When S substituting for As in rock-salt InAs in Fm-3m (1 in 16) is calculated with MS-PBEl (remark: doubtful), the density of states within about 0.4 eV of the Fermi level is 0.504 states/eV per atom.
When orthorhombic Sc$_2$Zr$_3$Ti$_3$P$_4$ in Pmm2 is calculated with r2SCAN meta-GGA, the density of states within about 0.4 eV of the Fermi level is 0.663 states/eV per atom.
When a neutral selenium vacancy defect (next to 1 Sn and 2 Ta) in triclinic TaSn$_2$S$_4$Se$_2$ in P1 (periodic cell with 36 atoms) is calculated with DFT-LDA, the density of states within about 0.4 eV of the Fermi level is 0.282 states/eV per atom.
We ran DFT (PBEsol) on Mg substituting for Ag (4-fold site) in Sr2Ag3ZnAl4 in C222 (1 in 9) and found that its density of states within about 0.4 eV of the Fermi level is 0.470 states/eV per atom.
We ran r2SCAN meta-GGA on Rh substituting for Ir in Zr5Ir3 in P63/mcm (1 in 12) and found that its density of states within about 0.4 eV of the Fermi level is 0.822 states/eV per atom.
We ran BEEF-vdW on a neutral He interstitial in LaAgCuZn3 in P-6m2 (36-atom cell) and found that its density of states within about 0.4 eV of the Fermi level is 0.462 states/eV per atom.
When a neutral antimony vacancy defect in trigonal Sc$_6$IrSb$_2$ in P31m (periodic cell with 27 atoms) is calculated with HSE06 hybrid DFT, the density of states within about 0.4 eV of the Fermi level is 0.769 states/eV per atom.
When orthorhombic Ca$_5$Ga$_2$Al in Fmmm is calculated with rev-vdW-DF2, the density of states within about 0.4 eV of the Fermi level is 0.848 states/eV per atom.